Calculated properties

- TiP-type HfP, C atom occupying a P lattice site (site 2 of 2), 1 in 16: DFT (r2SCAN) N(E) within ~0.4 eV of EF 0.256 states/eV per atom
- monoclinic SnSi4C3Ge2 (No. 8): DFT-PBEsol N(E) within ~0.4 eV of EF 0.175 states/eV per atom